Simulation summary

GGA-PBEsol run on tetragonal Y8Ca [I4/mmm], (110)-oriented surface, slab thickness = 22.6 Å finished: density of states within about 0.2 eV of the Fermi energy = 1.829 states/eV per atom
WC run on rhombohedral GaInSc2O6 [R-3] finished: me* = 0.46 m_0
r²SCAN run on Y3Al4Ge2 [P31m], neutral N interstitial, 27-atom cell finished: largest host-atom relaxation distance = 0.143 Å
r²SCAN run on orthorhombic Co2Si, substitutional Pt on the Co site (site 1 of 2), 1 of 16 replaced finished: substitution energy = -0.12 eV
r²SCAN run on rhombohedral perovskite NiLaO3, substitutional vanadium on the Ni site, 1 of 8 replaced finished: unit-cell parameter a = 5.491 Å, c = 13.15 Å, average bond length at the dopant site (6 nearest neighbors) = 1.871 Å, volume change per atom = 1.587 %
GGA-PBEsol run on tetragonal Bi4Y5Se [I4/m], (100)-oriented surface, slab thickness = 19.4 Å finished: workfunction = 3.66 eV
GGA-PBEsol run on RuMo2Nb3, (010) film, roughly 14 Å in thickness, a {110} face of the cubic parent, outermost ruthenium substituted with cobalt finished: workfunction = 4.34 eV
HSE run on CdSe [Fm-3m], Gd substituting for Cd, 1 in 16 finished: net μ_spin per cell = 7 Bohr magnetons, largest atomic spin magnetic moment = 7.002 Bohr magnetons